Relaxed structures from a DFT study of these cases:
- B on C's site with added H near the interface of SiO2 on the polar faces of 4H-SiC
- B on C's site near the interface of SiO2 on the polar faces of 4H-SiC

They can include metastable forms and reference structures, such as a clean host or a free molecule. Learned potentials proposed many of the starting structures, and made any amorphous part.

A periodic cell (BC90H9O63Si120, charge +1, net moment 1 μB), relaxed in r2SCAN:
283
Lattice="11.0972 0 0 -0.4268 11.089 0 -0.8096 0.6209 25.9901" pbc="T T T"
C 4.066 4.636 0.496
C 4.931 1.638 0.644
C 3.178 7.624 0.616
C 7.966 1.038 0.724
C 1.891 2.381 0.749
C 0.979 5.3 0.718
C 6.164 6.862 0.689
C 8.279 9.027 0.687
C 2.323 10.558 0.745
C 10.856 0.109 0.754
C 10.019 3.051 0.776
C 7.039 3.888 0.764
C 9.189 6.065 0.804
C 0.188 8.287 0.789
C 5.309 9.817 0.772
Si 3.627 2.9 1.228
Si 2.759 5.853 1.161
Si 6.602 2.175 1.335
Si 5.745 5.129 1.283
Si 7.859 7.32 1.34
Si 4.884 8.085 1.321
Si 1.901 8.816 1.33
Si 7.038 10.32 1.26
Si 1.465 0.66 1.367
Si 0.611 3.578 1.373
Si 8.743 4.316 1.38
Si -0.22 6.584 1.424
Si 9.988 9.497 1.365
Si 4.037 11.042 1.352
Si 9.638 1.363 1.484
C 2.757 5.843 3.115
C 1.475 0.668 3.248
C 6.601 2.151 3.223
C 3.625 2.9 3.155
C 5.735 5.111 3.183
C 7.882 7.319 3.223
C 4.885 8.071 3.205
C 1.911 8.804 3.219
C 10.006 9.52 3.247
C 7.041 10.311 3.18
C 4.04 11.036 3.23
C 9.609 1.388 3.319
C 0.625 3.609 3.252
C 8.742 4.356 3.253
C -0.215 6.572 3.278
Si 6.178 0.429 3.847
Si 3.191 1.179 3.844
Si 5.317 3.387 3.83
Si 2.346 4.127 3.81
Si 7.445 5.594 3.842
Si 4.455 6.34 3.81
Si 1.503 7.072 3.839
Si 6.598 8.571 3.824
Si 0.217 1.896 3.908
Si 8.306 2.632 3.878
Si 10.452 4.844 3.88
Si 9.588 7.804 3.877
Si 3.613 9.306 3.852
Si 0.625 10.026 3.867
Si 8.734 10.751 3.885
C 6.178 0.418 5.742
C 3.192 1.174 5.749
C 5.321 3.382 5.733
C 2.35 4.127 5.725
C 7.449 5.597 5.737
C 4.461 6.343 5.717
C 1.5 7.074 5.737
C 6.597 8.566 5.725
C 3.615 9.304 5.748
C 0.209 1.899 5.785
C 8.306 2.633 5.761
C 10.45 4.851 5.762
C 9.592 7.809 5.762
C 0.629 10.031 5.764
C 8.733 10.756 5.768
Si 5.737 5.112 6.349
Si 1.49 0.67 6.391
Si 9.588 1.396 6.376
Si 6.595 2.139 6.364
Si 3.62 2.895 6.373
Si 0.647 3.63 6.371
Si 8.735 4.363 6.362
Si 2.77 5.845 6.371
Si -0.209 6.58 6.361
Si 7.872 7.33 6.352
Si 4.891 8.066 6.356
Si 1.915 8.798 6.376
Si 10.019 9.534 6.389
Si 7.024 10.279 6.38
Si 4.045 11.027 6.377
C 6.592 2.132 8.249
C 8.74 4.363 8.244
C 5.734 5.116 8.237
C -0.205 6.586 8.242
C 7.87 7.338 8.233
C 1.488 0.676 8.285
C 9.588 1.395 8.255
C 3.621 2.891 8.276
C 0.653 3.631 8.255
C 2.767 5.846 8.275
C 4.893 8.064 8.253
C 1.914 8.799 8.27
C 10.021 9.542 8.279
C 7.026 10.284 8.274
C 4.043 11.024 8.277
Si 10.047 3.112 8.844
Si 7.001 3.864 8.829
Si 9.17 6.12 8.82
Si 7.883 0.922 8.902
Si 4.893 1.659 8.922
Si 1.92 2.405 8.916
Si 4.042 4.613 8.909
Si 1.06 5.351 8.902
Si 6.171 6.836 8.88
Si 3.196 7.57 8.907
Si 0.206 8.305 8.895
Si 8.307 9.051 8.895
Si 5.321 9.782 8.901
Si 2.337 10.523 8.902
Si -0.65 11.272 8.906
C 10.057 3.102 10.711
C 6.994 3.859 10.685
C 9.166 6.129 10.673
C 7.887 0.929 10.82
C 4.893 1.664 10.847
C 1.918 2.416 10.834
C 4.045 4.617 10.825
C 1.055 5.349 10.818
C 6.172 6.836 10.785
C 3.197 7.573 10.821
C 0.198 8.3 10.791
C 8.308 9.053 10.797
C 5.328 9.776 10.798
C 2.325 10.522 10.79
C -0.65 11.284 10.812
Si 8.739 4.366 11.1
Si 1.498 0.684 11.42
Si 9.595 1.433 11.445
Si 6.615 2.174 11.434
Si 0.61 3.628 11.448
Si 5.778 5.101 11.388
Si 2.767 5.85 11.449
Si -0.255 6.568 11.395
Si 7.886 7.309 11.387
Si 1.9 8.801 11.424
Si 10.025 9.551 11.4
Si 7.025 10.285 11.426
Si 4.04 10.998 11.449
Si 3.614 2.905 11.49
Si 4.903 8.066 11.464
C 8.75 4.356 12.827
C 1.503 0.691 13.305
C 5.827 5.09 13.279
C -0.292 6.535 13.304
C 7.904 7.285 13.293
C 1.851 8.767 13.305
C 10.028 9.568 13.281
C 7.033 10.28 13.322
C 9.591 1.459 13.434
C 6.654 2.213 13.382
C 0.568 3.633 13.409
C 2.778 5.866 13.36
C 4.921 8.031 13.416
B 4.014 10.944 13.433
C 3.592 2.96 13.474
Si 7.645 5.454 13.806
Si 8.375 2.907 13.884
Si 10.199 4.807 13.856
Si 4.547 6.29 13.927
Si 1.402 7.061 13.906
Si 9.598 7.822 13.86
Si 0.636 10.049 13.903
Si 8.741 10.787 13.941
Si 6.229 0.492 13.964
Si 3.178 1.228 14.038
Si 0.223 1.895 14
Si 5.364 3.433 13.962
Si 2.241 4.216 14.038
Si 6.65 8.532 13.971
Si 3.52 9.158 14.081
C 8.729 4.42 15.158
H 1.253 7.112 15.357
O 9.536 7.954 15.497
O 6.184 0.454 15.603
O 5.502 3.604 15.61
O 4.744 6.139 15.567
O 6.975 8.58 15.61
O 0.718 10.241 15.556
O 8.733 10.525 15.578
O 2.944 1.174 15.734
O 0.4 1.677 15.672
O 1.974 4.463 15.662
O 3.279 8.84 15.7
Si 8.477 9.009 16.142
H 8.713 4.462 16.245
Si 1.478 0.575 16.269
Si 5.155 4.899 16.527
H 3.993 1.439 16.831
H 10.292 1.792 17.023
Si 2.362 5.084 17.11
Si 6.239 0.693 17.157
O 2.379 6.694 17.172
Si 3.023 8.184 17.16
O 3.849 4.508 17.413
O 7.285 1.834 17.508
O 4.719 1.465 17.57
O 6.239 5.277 17.661
O 8.715 8.967 17.717
O 4.487 8.105 17.839
O 9.905 1.498 17.86
O 5.926 10.388 17.935
O 1.21 11.509 17.863
O 2.053 9.088 18.099
O 1.458 4.498 18.318
Si 8.577 2.168 18.442
O 8.734 3.781 18.546
O 8.926 6.492 18.744
Si 5.508 8.993 18.695
Si 8.368 8.001 18.963
Si 1.44 10.307 18.97
Si 4.485 2.218 19.129
O 6.752 8.044 19.059
Si 5.86 5.015 19.25
O 2.94 2.554 19.312
O 5.469 3.435 19.347
Si 8.688 5.083 19.52
Si 1.823 3.682 19.676
H 4.787 5.867 19.749
O 0.021 10.027 19.663
O 8.206 1.44 19.826
O 5.037 1.03 20.032
O 7.193 5.188 20.143
O 4.791 9.441 20.058
O 0.474 2.982 20.224
O 2.48 10.678 20.178
O 8.998 8.628 20.296
O 9.779 4.881 20.684
Si 4.04 10.729 20.651
O 2.413 4.635 20.867
Si 10.068 9.7 20.854
Si 8.679 1.176 21.342
Si -0.539 3.618 21.344
O 9.265 11.001 21.38
O 1.052 6.7 21.736
O 9.5 2.501 21.785
O -0.229 9.018 22.077
O 7.335 0.96 22.227
Si 1.656 5.259 22.179
O 4.483 10.791 22.192
O 0.418 4.229 22.515
Si 0.201 7.63 22.76
Si 5.616 11.553 23.09
O 9.972 6.789 23.194
O 2.551 5.535 23.49
O 5.238 1.595 23.872
O 1.156 7.909 24.038
O 8.846 4.456 24.087
O 4.079 3.701 24.206
O 9.791 2.036 24.317
O 5.09 5.984 24.303
O 3.948 8.18 24.254
O 6.691 8.235 24.268
O 2.394 10.111 24.319
O 8.697 10.392 24.318
O 6.139 10.62 24.277
O 0.002 11.221 24.324
O 2.624 1.574 24.353
Si 9.598 5.873 24.469
Si 3.683 5.182 24.604
Si 4.062 2.215 24.762
Si 5.332 7.508 24.812
Si 2.454 8.558 24.759
Si 7.316 9.666 24.825
Si 1.502 11.31 24.894
Si 9.64 11.624 24.884
Si 8.813 3.121 25.041
O 7.468 2.127 25.314
O -0.083 5.665 25.276
O 8.555 6.76 25.345
H 1 3.015 25.643
H 6.264 4.498 25.659
H -0.641 8.86 25.684
H 4.465 10.448 25.669

A periodic cell (BC90H9O63Si120, charge +1, net moment 1 μB), relaxed in r2SCAN:
283
Lattice="11.0972 0 0 -0.4268 11.089 0 -0.8096 0.6209 25.9901" pbc="T T T"
C 4.065 4.643 0.493
C 4.937 1.641 0.642
C 3.175 7.634 0.619
C 7.963 1.048 0.731
C 0.976 5.309 0.721
C 6.162 6.872 0.692
C 8.279 9.038 0.692
C 2.322 10.569 0.747
C 10.855 0.122 0.756
C 1.89 2.391 0.751
C 10.016 3.06 0.776
C 7.037 3.899 0.77
C 9.188 6.076 0.806
C 0.187 8.299 0.793
C 5.308 9.825 0.772
Si 3.63 2.907 1.225
Si 2.758 5.862 1.161
Si 6.6 2.185 1.342
Si 5.743 5.139 1.285
Si 7.858 7.331 1.344
Si 4.882 8.095 1.324
Si 1.9 8.828 1.333
Si 7.037 10.331 1.264
Si 1.464 0.671 1.37
Si 0.609 3.587 1.376
Si 8.741 4.328 1.383
Si -0.221 6.595 1.426
Si 9.987 9.509 1.369
Si 4.038 11.051 1.354
Si 9.636 1.374 1.488
C 2.754 5.856 3.117
C 6.598 2.164 3.23
C 3.623 2.911 3.155
C 5.732 5.124 3.187
C 7.88 7.332 3.227
C 4.882 8.085 3.209
C 1.909 8.818 3.224
C 7.038 10.324 3.185
C 4.038 11.048 3.233
C 1.472 0.681 3.252
C 9.606 1.401 3.323
C 0.621 3.622 3.255
C 8.739 4.37 3.257
C -0.218 6.585 3.281
C 10.004 9.534 3.252
Si 3.188 1.192 3.847
Si 5.313 3.401 3.833
Si 2.343 4.14 3.812
Si 7.442 5.608 3.848
Si 4.452 6.353 3.814
Si 1.5 7.085 3.842
Si 6.595 8.584 3.829
Si 6.175 0.442 3.852
Si 0.214 1.909 3.912
Si 8.303 2.647 3.882
Si 10.448 4.858 3.885
Si 9.585 7.818 3.882
Si 3.61 9.319 3.857
Si 0.622 10.04 3.872
Si 8.731 10.764 3.89
C 6.174 0.433 5.748
C 5.316 3.398 5.737
C 2.344 4.144 5.727
C 7.445 5.614 5.744
C 4.456 6.357 5.722
C 1.495 7.09 5.742
C 6.593 8.582 5.731
C 3.187 1.19 5.754
C 0.204 1.916 5.789
C 8.303 2.65 5.765
C 10.446 4.868 5.768
C 9.588 7.826 5.769
C 3.61 9.319 5.755
C 0.624 10.047 5.771
C 8.73 10.773 5.773
Si 1.484 0.688 6.395
Si 9.584 1.413 6.382
Si 6.592 2.156 6.366
Si 3.614 2.913 6.375
Si 0.642 3.648 6.376
Si 8.731 4.38 6.37
Si 5.733 5.128 6.356
Si 2.765 5.862 6.375
Si -0.214 6.598 6.369
Si 7.867 7.347 6.362
Si 4.887 8.08 6.361
Si 1.91 8.815 6.382
Si 10.014 9.551 6.398
Si 7.022 10.295 6.385
Si 4.04 11.043 6.382
C 6.59 2.15 8.249
C 5.731 5.131 8.245
C 7.864 7.358 8.245
C 1.479 0.697 8.29
C 9.582 1.414 8.261
C 3.612 2.914 8.276
C 0.645 3.652 8.261
C 8.733 4.381 8.253
C 2.76 5.867 8.28
C -0.211 6.607 8.252
C 4.889 8.078 8.259
C 1.907 8.818 8.279
C 10.015 9.56 8.291
C 7.025 10.302 8.277
C 4.039 11.042 8.289
Si 6.996 3.877 8.84
Si 9.163 6.139 8.83
Si 7.876 0.939 8.908
Si 4.891 1.69 8.913
Si 1.912 2.426 8.921
Si 10.04 3.131 8.851
Si 4.036 4.636 8.914
Si 1.053 5.371 8.909
Si 6.167 6.85 8.891
Si 3.19 7.592 8.914
Si 0.2 8.327 8.909
Si 8.3 9.073 8.913
Si 5.326 9.794 8.899
Si 2.324 10.545 8.904
Si -0.66 11.292 8.914
C 10.047 3.123 10.72
C 6.987 3.862 10.699
C 9.158 6.149 10.684
C 7.881 0.945 10.823
C 4.888 1.703 10.835
C 1.907 2.442 10.838
C 4.037 4.643 10.827
C 1.047 5.372 10.826
C 6.168 6.846 10.798
C 3.191 7.598 10.831
C 0.195 8.327 10.812
C 8.298 9.08 10.824
C 5.336 9.784 10.798
C 2.309 10.55 10.803
C -0.661 11.307 10.821
Si 8.728 4.384 11.109
Si 4.047 11.029 11.335
Si 1.477 0.718 11.434
Si 5.775 5.104 11.397
Si -0.263 6.591 11.401
Si 7.879 7.332 11.399
Si 1.901 8.824 11.442
Si 10.017 9.577 11.42
Si 9.582 1.454 11.451
Si 6.613 2.171 11.467
Si 3.6 2.939 11.494
Si 0.598 3.652 11.457
Si 2.759 5.875 11.456
Si 4.9 8.072 11.473
Si 7.021 10.321 11.465
C 8.73 4.377 12.837
C 1.449 0.744 13.319
C 5.829 5.053 13.288
C -0.306 6.56 13.308
C 7.891 7.321 13.304
C 1.854 8.803 13.334
C 10.025 9.601 13.312
C 6.645 2.123 13.425
C 0.548 3.666 13.426
C 2.763 5.908 13.365
C 4.932 7.992 13.434
C 6.995 10.378 13.381
C 9.561 1.489 13.452
C 3.561 3.044 13.46
Si 4.181 11.023 13.602
Si 7.628 5.474 13.813
Si 8.344 2.924 13.892
Si 10.18 4.832 13.864
Si 4.558 6.251 13.932
Si 1.383 7.082 13.919
Si 9.59 7.847 13.861
Si 0.64 10.094 13.927
Si 0.172 1.93 14.001
Si 5.364 3.385 13.983
Si 2.226 4.267 14.039
Si 6.645 8.578 13.988
Si 8.729 10.816 13.959
B 6.573 0.592 14.052
Si 3.043 1.398 14.101
Si 3.521 8.985 14.191
C 8.716 4.448 15.165
H 1.231 7.109 15.372
O 6.289 0.486 15.457
O 9.543 7.972 15.502
O 5.495 3.582 15.622
O 4.733 6.112 15.573
O 6.985 8.59 15.628
O 0.73 10.29 15.578
O 8.746 10.558 15.642
O 2.786 1.372 15.736
O 0.28 1.685 15.726
O 1.967 4.479 15.665
O 3.231 8.672 15.767
H 8.696 4.5 16.25
Si 8.48 9.001 16.161
Si 1.476 0.625 16.305
Si 5.146 4.871 16.536
H 10.427 1.789 16.754
H 9.442 0.584 16.966
Si 6.135 0.673 17.045
Si 2.344 5.031 17.143
O 2.296 6.637 17.278
Si 2.98 8.1 17.256
O 7.283 1.764 17.408
O 3.849 4.517 17.44
O 9.76 1.383 17.477
O 4.77 1.344 17.619
O 6.26 5.25 17.645
O 8.761 8.972 17.732
O 5.944 10.31 17.752
O 4.453 8.035 17.908
O 1.133 11.506 17.897
O 2.017 9.073 18.122
O 1.44 4.377 18.314
Si 8.495 2.139 18.36
O 8.865 3.697 18.457
Si 5.528 8.989 18.629
O 8.95 6.452 18.69
Si 8.387 7.962 18.948
Si 4.549 2.11 19.05
O 6.774 8.028 19.003
Si 1.437 10.306 18.992
Si 5.904 4.924 19.23
O 3.006 2.503 19.3
O 5.532 3.353 19.278
Si 8.763 5.024 19.447
O 8.329 1.343 19.726
Si 1.872 3.58 19.671
O 0.013 10.03 19.687
H 4.873 5.784 19.798
O 4.868 9.493 19.999
O 7.281 5.059 20.079
O 5.037 1.059 20.162
O 0.523 2.856 20.225
O 2.501 10.642 20.183
O 9.026 8.555 20.294
O 9.871 4.812 20.585
Si 4.067 10.718 20.658
O 2.41 4.58 20.853
Si 10.072 9.649 20.868
Si 8.682 1.125 21.304
Si -0.501 3.543 21.304
O 9.24 10.936 21.388
O 9.486 2.464 21.729
O 1.058 6.653 21.738
O 7.312 0.932 22.147
O -0.212 8.981 22.084
Si 1.66 5.204 22.164
O 4.501 10.681 22.21
O 0.419 4.171 22.492
Si 0.22 7.59 22.763
Si 5.612 11.523 23.058
O 9.979 6.764 23.189
O 2.548 5.476 23.482
O 5.223 1.572 23.82
O 1.175 7.878 24.038
O 8.83 4.46 24.09
O 4.143 3.705 24.225
O 9.759 2.037 24.306
O 5.083 6.004 24.297
O 3.949 8.202 24.261
O 6.688 8.252 24.272
O 2.37 10.114 24.315
O 8.717 10.383 24.327
O 6.176 10.656 24.277
O 0.003 11.257 24.319
O 2.633 1.589 24.356
Si 9.59 5.871 24.474
Si 3.692 5.177 24.601
Si 4.084 2.21 24.751
Si 5.329 7.523 24.816
Si 2.452 8.564 24.762
Si 7.326 9.676 24.831
Si 1.502 11.328 24.895
Si 9.638 11.636 24.885
Si 8.796 3.126 25.043
O 7.443 2.147 25.32
O -0.09 5.665 25.281
O 8.554 6.77 25.345
H 0.997 3.024 25.645
H 6.26 4.507 25.665
H -0.643 8.873 25.687
H 4.466 10.457 25.669

A periodic cell (BC90H9O63Si120), relaxed in r2SCAN:
283
Lattice="11.0972 0 0 -0.4268 11.089 0 -0.8096 0.6209 25.9901" pbc="T T T"
C 4.064 4.637 0.498
C 4.932 1.637 0.646
C 3.175 7.625 0.62
C 7.965 1.04 0.729
C 0.977 5.301 0.722
C 6.162 6.863 0.693
C 8.278 9.028 0.693
C 2.322 10.559 0.75
C 10.855 0.11 0.758
C 1.889 2.382 0.752
C 10.018 3.052 0.779
C 7.037 3.89 0.768
C 9.188 6.067 0.806
C 0.187 8.289 0.793
C 5.307 9.818 0.775
Si 3.627 2.901 1.232
Si 2.758 5.854 1.166
Si 6.6 2.176 1.341
Si 5.743 5.13 1.288
Si 7.858 7.321 1.345
Si 4.882 8.086 1.327
Si 1.899 8.818 1.336
Si 7.037 10.321 1.266
Si 1.464 0.661 1.373
Si 0.61 3.579 1.378
Si 8.741 4.318 1.384
Si -0.221 6.585 1.428
Si 9.987 9.498 1.371
Si 4.036 11.043 1.357
Si 9.636 1.365 1.49
C 2.755 5.845 3.118
C 6.599 2.152 3.227
C 3.623 2.901 3.156
C 5.733 5.113 3.187
C 7.88 7.321 3.226
C 4.883 8.074 3.209
C 1.909 8.807 3.223
C 7.038 10.313 3.184
C 4.038 11.038 3.234
C 1.473 0.67 3.252
C 9.606 1.389 3.322
C 0.623 3.611 3.255
C 8.74 4.358 3.255
C -0.217 6.573 3.28
C 10.004 9.522 3.251
Si 5.314 3.389 3.836
Si 2.344 4.128 3.816
Si 7.442 5.596 3.848
Si 4.453 6.343 3.817
Si 1.501 7.074 3.845
Si 6.596 8.572 3.831
Si 6.175 0.431 3.855
Si 3.189 1.181 3.851
Si 0.214 1.897 3.914
Si 8.303 2.634 3.884
Si 10.449 4.846 3.886
Si 9.586 7.806 3.883
Si 3.611 9.308 3.859
Si 0.623 10.028 3.874
Si 8.731 10.752 3.892
C 6.175 0.42 5.746
C 5.317 3.384 5.736
C 2.347 4.13 5.727
C 7.447 5.599 5.739
C 4.458 6.346 5.72
C 1.498 7.077 5.739
C 6.595 8.569 5.729
C 3.188 1.177 5.753
C 0.205 1.901 5.787
C 8.303 2.635 5.763
C 10.447 4.853 5.763
C 9.589 7.811 5.764
C 3.612 9.307 5.752
C 0.626 10.033 5.767
C 8.73 10.758 5.772
Si 1.486 0.673 6.399
Si 9.584 1.399 6.384
Si 6.591 2.142 6.372
Si 3.616 2.897 6.381
Si 0.644 3.633 6.377
Si 8.732 4.365 6.369
Si 5.734 5.115 6.357
Si 2.767 5.849 6.378
Si -0.212 6.583 6.368
Si 7.869 7.331 6.36
Si 4.889 8.07 6.367
Si 1.912 8.802 6.385
Si 10.016 9.536 6.396
Si 7.02 10.281 6.391
Si 4.041 11.03 6.388
C 8.736 4.365 8.245
C 5.732 5.119 8.239
C -0.208 6.589 8.243
C 7.867 7.339 8.235
C 1.483 0.679 8.286
C 9.582 1.397 8.256
C 6.588 2.134 8.252
C 3.616 2.895 8.278
C 0.648 3.635 8.256
C 2.763 5.85 8.276
C 4.891 8.069 8.259
C 1.912 8.803 8.273
C 10.018 9.543 8.28
C 7.021 10.286 8.279
C 4.039 11.027 8.282
Si 10.042 3.114 8.849
Si 6.997 3.865 8.836
Si 9.167 6.122 8.826
Si 7.877 0.924 8.913
Si 4.888 1.662 8.934
Si 1.915 2.407 8.922
Si 4.038 4.617 8.914
Si 1.057 5.355 8.909
Si 6.169 6.839 8.89
Si 3.194 7.576 8.916
Si 0.204 8.308 8.902
Si 8.303 9.053 8.904
Si 5.316 9.789 8.921
Si 2.333 10.53 8.915
Si -0.657 11.274 8.911
C 10.053 3.103 10.711
C 6.991 3.858 10.687
C 9.166 6.129 10.675
C 7.881 0.929 10.823
C 4.886 1.669 10.848
C 1.911 2.418 10.832
C 4.042 4.624 10.822
C 1.054 5.352 10.819
C 6.172 6.838 10.788
C 3.197 7.579 10.823
C 0.2 8.302 10.792
C 8.306 9.053 10.798
C 5.321 9.786 10.813
C 2.32 10.531 10.794
C -0.661 11.285 10.81
Si 8.735 4.365 11.105
Si 1.483 0.684 11.421
Si 5.778 5.102 11.393
Si -0.255 6.571 11.4
Si 7.887 7.309 11.393
Si 1.902 8.809 11.43
Si 10.023 9.549 11.403
Si 7.025 10.284 11.445
Si 9.585 1.433 11.452
Si 6.607 2.171 11.451
Si 3.609 2.914 11.488
Si 0.605 3.632 11.453
Si 2.766 5.857 11.455
Si 4.906 8.072 11.475
Si 4.027 11.008 11.487
C 8.745 4.356 12.83
C 1.462 0.707 13.308
C 5.821 5.082 13.279
C -0.287 6.538 13.305
C 7.907 7.281 13.294
C 1.867 8.781 13.307
C 10.039 9.566 13.279
C 7.063 10.277 13.331
C 9.576 1.463 13.433
C 6.646 2.199 13.386
C 0.56 3.64 13.412
C 2.777 5.874 13.362
C 4.927 8.031 13.419
C 3.572 2.97 13.463
B 4.03 10.978 13.463
Si 7.64 5.45 13.805
Si 3.171 1.2 13.912
Si 8.357 2.898 13.879
Si 10.194 4.809 13.857
Si 4.554 6.294 13.926
Si 1.412 7.076 13.904
Si 9.602 7.822 13.859
Si 0.639 10.049 13.886
Si 8.747 10.777 13.935
Si 6.221 0.442 13.975
Si 0.2 1.896 13.982
Si 5.358 3.414 13.954
Si 2.239 4.221 14.032
Si 6.662 8.536 13.968
Si 3.552 9.187 14.071
C 8.723 4.418 15.156
H 1.256 7.125 15.354
O 9.543 7.951 15.496
O 6.234 0.454 15.618
O 5.487 3.599 15.601
O 4.755 6.142 15.566
O 6.987 8.577 15.611
O 0.706 10.233 15.55
O 8.763 10.521 15.577
O 2.885 1.183 15.722
O 0.373 1.677 15.667
O 1.98 4.467 15.662
O 3.285 8.858 15.694
Si 8.486 9.011 16.139
H 8.704 4.46 16.243
Si 1.392 0.554 16.286
H 3.63 1.314 16.387
Si 5.162 4.894 16.52
H 10.274 1.802 17.025
Si 2.372 5.097 17.107
Si 3.041 8.197 17.149
Si 6.207 0.733 17.171
O 2.392 6.708 17.167
O 3.856 4.527 17.414
O 7.316 1.846 17.488
O 4.746 1.438 17.601
O 6.253 5.263 17.652
O 8.733 8.961 17.716
O 4.502 8.13 17.834
O 9.932 1.511 17.882
O 5.972 10.409 17.943
O 1.184 11.5 17.866
O 2.062 9.094 18.095
O 1.47 4.516 18.321
Si 8.58 2.168 18.437
O 8.755 3.782 18.553
Si 5.526 9.027 18.682
O 8.93 6.492 18.751
Si 8.368 8.002 18.96
Si 1.448 10.301 18.976
Si 4.509 2.182 19.076
O 6.756 8.056 19.062
Si 5.861 4.994 19.239
O 2.956 2.553 19.288
O 5.465 3.427 19.349
Si 8.689 5.081 19.522
Si 1.851 3.674 19.662
H 4.801 5.867 19.732
O 0.028 10.015 19.668
O 8.21 1.443 19.828
O 4.796 9.461 20.048
O 5.01 1.069 20.118
O 7.194 5.181 20.14
O 0.493 2.987 20.217
O 2.479 10.67 20.189
O 9 8.623 20.3
O 9.78 4.88 20.691
Si 4.045 10.739 20.66
O 2.426 4.631 20.867
Si 10.07 9.695 20.853
Si 8.685 1.175 21.337
Si -0.527 3.614 21.331
O 9.27 10.997 21.383
O 1.059 6.696 21.739
O 9.518 2.493 21.784
O -0.229 9.014 22.082
O 7.346 0.953 22.236
Si 1.664 5.25 22.171
O 4.494 10.749 22.21
O 0.424 4.225 22.512
Si 0.205 7.625 22.758
Si 5.618 11.543 23.085
O 9.975 6.785 23.196
O 2.553 5.528 23.491
O 5.235 1.587 23.865
O 1.157 7.905 24.042
O 8.842 4.457 24.093
O 4.092 3.701 24.215
O 9.786 2.036 24.324
O 5.09 5.987 24.308
O 3.946 8.182 24.261
O 6.689 8.239 24.274
O 2.389 10.111 24.324
O 8.701 10.388 24.326
O 6.145 10.63 24.292
O 0.002 11.227 24.328
O 2.625 1.577 24.359
Si 9.598 5.873 24.471
Si 3.684 5.182 24.605
Si 4.068 2.212 24.761
Si 5.33 7.511 24.817
Si 2.451 8.558 24.763
Si 7.316 9.669 24.832
Si 1.502 11.314 24.899
Si 9.639 11.626 24.889
Si 8.809 3.122 25.045
O 7.461 2.133 25.319
O -0.084 5.664 25.28
O 8.556 6.763 25.347
H 0.998 3.016 25.647
H 6.261 4.499 25.664
H -0.643 8.863 25.688
H 4.464 10.45 25.673
